Computed values

RPBE ΔSCF on r²SCAN+rVV10 geometries run on bare Cu(111), C atom (in C4H10AlO; bonded to 3 H and C; one of 2 alike) of the adsorbed product of the step AlMe2(OiPr) → AlMe(OiPr)* + Me*, coverage 1.14 per nm² (remark: its lab check passed, but had no case like this; the product may have lower forms) finished: C 1s core-level binding energy (CLBE, Fermi-level reference, aligned to one measured peak) = 284.70 eV
PBEsol ΔSCF on r²SCAN+rVV10 geometries run on amorphous HfO2 with 6.7 F atoms/nm², C atom (bonded to 3 H and Al; C-Al 1.97 Å) of intact adsorbed AlMe2Cl, 0.84 nm⁻² coverage (remark: its lab check passed, but had no case like this; one small patch, and a learned potential made the glass; the surface is metastable, as it has a lower form) finished: C 1s binding energy (referenced to the vacuum level of the adsorbate-free surface, calibrated to one measured line) = 288.77 eV
PBEsol ΔSCF on r²SCAN+rVV10 geometries run on clean Mo(110) surface, C atom (bonded to 3 F, and to Mo of the surface) of intact adsorbed CF3, 0.89 nm⁻² coverage (remark: its lab check passed, but had no case like this) finished: C 1s core-level binding energy (CLBE, Fermi-level reference, aligned to one measured peak) = 289.67 eV
PBEsol ΔSCF on r²SCAN+rVV10 geometries run on amorphous Al2O3 with 7.2 F atoms/nm², C atom (in CF; bonded to F, and to O and Al of the surface) of reacted CF2 (split into CF (on Al and O) and F (on Al)), 0.90 nm⁻² coverage (remark: its lab check passed, but had no case like this; one small patch, and a learned potential made the glass; the surface is metastable, as it has a lower form; other products may be lower; less sure, as electrons probably drifted into a level that the hole pulls down) finished: C 1s binding energy (referenced to the vacuum level of the adsorbate-free surface, calibrated to one measured line) = 295.59 eV
r²SCAN ΔSCF on r²SCAN+rVV10 geometries run on pristine (-111) facet of m-ZrO2, C atom (in C12H29N3Ta; bonded to 3 H and C; C-C 1.53 Å) of reacted Ta(NtBu)(NEt2)3 (split into C12H29N3Ta (on O and Zr) and C4H10N (on Zr)), 0.56 nm⁻² coverage (remark: its lab check passed, but had no case like this; other products may be lower) finished: C 1s binding energy (referenced to the vacuum level of the adsorbate-free surface, calibrated to one measured line) = 289.57 eV
r²SCAN ΔSCF on r²SCAN+rVV10 geometries run on α-cristobalite SiO2(101) with 4.9 single silanols per nm², C atom (in C4H10AlO3; bonded to 2 H, C and Al; one of 2 alike) of the adsorbed product of the step O-AlEt2* + O3 → O-AlEt(CH2CH2-OOOH)* (earlier: AlEt3 monomer binds at O-H and loses Et as C2H6), coverage 0.61 per nm² (remark: its lab check passed, but had no case like this; the product may have lower forms) finished: C 1s binding energy (referenced to the vacuum level of the adsorbate-free surface, calibrated to one measured line) = 289.14 eV